Simulation summary

| formula | symmetry | functional | D_calc [g/cm³] | E_hull (compound itself excluded from the hull) [meV atom⁻¹] | cohesive energy [eV per atom] |
|---|---|---|---|---|---|
| Rb2PbTi2O6 | No. 139 | r2SCAN | 5.54 | 85 | 5.32 |